Simulation summary

At the DFT-r2SCAN level, neutral V_O (site 1 of 2) in RhIrLa2P2O2 (P-4m2) (relative to the pure elements, supercell of 32 atoms) shows a defect formation energy of 5.75 eV.
According to DFT (LDA), a neutral P vacancy (site 2 of 2) in In2Ga2P3As (Amm2) (32-atom cell, from the pure elements) (remark: doubtful: it includes the strain energy of another functional's geometry) has a defect formation energy of 2.58 eV.